{"formula": "AgBiIn2NiSb", "sg": "C2", "xc": "r²SCAN", "energy of formation [eV/atom]": 0.11}
{"formula": "AuLuO2", "sg": "R-3m", "xc": "MS2", "remark": "doubtful: it includes the strain energy of another functional's geometry", "energy of formation [eV/atom]": -2.26}
{"formula": "HfZrMoNi", "sg": "P4mm", "xc": "GGA-PBEsol", "energy of formation [eV/atom]": -0.24}
{"formula": "Ge2SrZn2", "sg": "C2/m", "xc": "GGA-PBEsol", "energy of formation [eV/atom]": -0.40}
{"formula": "S2TeTi", "sg": "Pmn2_1", "xc": "rVV10", "energy of formation [eV/atom]": -0.92}
{"formula": "Ag2GaLaS4", "sg": "I-4", "xc": "HSE", "energy of formation [eV/atom]": -1.01}
{"formula": "CsF3Ge", "sg": "R3c", "xc": "SevenNet-0 (machine-learned potential)", "energy of formation [eV/atom]": -2.46}
{"formula": "Pt3S", "sg": "Cmcm", "xc": "HSE", "energy of formation [eV/atom]": -0.11}
{"formula": "Al4CuNi5", "sg": "P4/mmm", "xc": "HSE", "remark": "doubtful: it includes the strain energy of another functional's geometry", "energy of formation [eV/atom]": -0.58}
{"formula": "Be2Bi3Ge2P", "sg": "C2", "xc": "GGA-PBEsol", "energy of formation [eV/atom]": 0.16}
{"formula": "Ba6S2Se6Zr", "sg": "I4/mmm", "xc": "vdW-DF3-opt1", "energy of formation [eV/atom]": -1.99}
{"formula": "F2OSeY2", "sg": "R-3m", "xc": "r²SCAN", "energy of formation [eV/atom]": -3.72}
{"formula": "CTi2V", "sg": "P6_3/mmc", "xc": "PET-OMat-S (machine-learned potential)", "energy of formation [eV/atom]": -0.33}
{"formula": "Cu2Ga6LaY", "sg": "Amm2", "xc": "r2SCAN+SOC", "energy of formation [eV/atom]": -0.57}
{"formula": "InMgS4SnTl", "sg": "I222", "xc": "r2SCAN+rVV10", "energy of formation [eV/atom]": -0.78}
{"formula": "Al2FeIr2PdTi2", "sg": "P-4m2", "xc": "r2SCAN-L", "energy of formation [eV/atom]": -0.85}
{"formula": "TiSiO4", "sg": "P63mc", "xc": "SCAN", "remark": "doubtful: it includes the strain energy of another functional's geometry", "energy of formation [eV/atom]": -3.15}
{"formula": "B19 NiTi", "sg": "Pmma", "xc": "optB88-vdW", "energy of formation [eV/atom]": -0.41, "observed": "NiTi (phase not stated): formation enthalpy -66.53 kJ/mol (298 K)"}
{"formula": "CdMg3O4", "sg": "P-4m2", "xc": "r²SCAN", "energy of formation [eV/atom]": -2.40}
{"formula": "Lu6S12W", "sg": "R-3", "xc": "r2SCAN+SOC", "remark": "doubtful: it includes the strain energy of another functional's geometry", "energy of formation [eV/atom]": -1.85}
{"formula": "AgAlTe2", "sg": "R-3m", "xc": "r²SCAN", "energy of formation [eV/atom]": -0.26}
{"formula": "B2NP", "sg": "Pmn2_1", "xc": "GGA-PBEsol", "energy of formation [eV/atom]": -0.39}
{"formula": "AgCu4Ti", "sg": "F-43m", "xc": "r²SCAN", "energy of formation [eV/atom]": -0.04}
{"formula": "MoRuTaV", "sg": "P4mm", "xc": "MS0", "energy of formation [eV/atom]": -0.34}
{"formula": "LuHBr2", "sg": "P63/mmc", "xc": "PET-OMAD-S+D3(BJ) (machine-learned potential)", "energy of formation [eV/atom]": -1.57}
{"formula": "Se2Sr3Te", "sg": "P-3m1", "xc": "r²SCAN", "energy of formation [eV/atom]": -2.25}
{"formula": "Co2Si2Ti", "sg": "I4/mmm", "xc": "DFT-LDA", "energy of formation [eV/atom]": -0.74}
{"formula": "BaHfSb2O8", "sg": "P-3m1", "xc": "GGA-PBEsol", "energy of formation [eV/atom]": -2.12}
{"formula": "Ti4GaGeN2", "sg": "P-6m2", "xc": "GGA-PBEsol", "energy of formation [eV/atom]": -1.35}
{"formula": "Pb3Se3TeZn", "sg": "R3m", "xc": "r²SCAN", "energy of formation [eV/atom]": -0.54}
{"formula": "TlScS2", "sg": "P63/mmc", "xc": "TM", "energy of formation [eV/atom]": -1.48}
{"formula": "Ge2Si2Ti3W", "sg": "Pmmm", "xc": "r2SCAN+SOC", "remark": "doubtful: it includes the strain energy of another functional's geometry", "energy of formation [eV/atom]": -0.28}